r2SCAN+rVV10 predicts that Hf2KSbS6 in C2/m has a net magnetic moment μ of 0.0 Bohr magnetons per atom.
r2SCAN+rVV10 gives the calcium lead selenide CaPb4Se5 in I4/m a net magnetic moment μ of 0.0 Bohr magnetons per atom.
r2SCAN+rVV10 gives CsGe2I5 in C2/m a net magnetic moment μ of 0.0 Bohr magnetons per atom.
hybrid DFT (HSE06) gives Sc2CuAsSe2 in R3m a net magnetic moment μ of 0.0 Bohr magnetons per atom.